Calculated properties

[HISS + one-dimensional multiphonon theory with HSE06 coupling] α-aluminum oxide (R-3c, no. 167), substitutional Te impurity at the O site, net spin 1 μB at charge -1 and 0 μB at charge -2 (remark: one charge is never the lowest (negative U); such values missed their lab check badly, and real capture can be far faster): direct multiphonon capture cross-section at 300 K (electron capture at charge -1) = 4e-17 cm²
[HSE06 + one-dimensional multiphonon theory] 4H-silicon carbide (P63mc, no. 186), complex formed by a missing Si atom and a substitutional B impurity at the C site, on the hexagonal site of C and the hexagonal site of Si, net spin 0 μB at charge +1 and 1 μB at charge 0 (remark: one charge is never the lowest (negative U); the same atoms are lower as another defect; the spin is unsure; it has rearranged away from the named sites; the carrier changes its orbital on the way; from an extrapolated curve; such values missed their lab check badly, and real capture can be far faster): direct multiphonon capture cross-section at 300 K (electron capture at charge +1) = 1.4e-14 cm², direct multiphonon capture cross-section at 150 K (electron capture at charge +1) = 2.1e-14 cm², direct multiphonon capture cross-section at 450 K (electron capture at charge +1) = 1.2e-14 cm², direct multiphonon capture coefficient at 300 K (electron capture at charge +1) = 2.8e-07 cm³/s, activation energy of the capture cross-section near 300 K (electron capture at charge +1) = -0.01 eV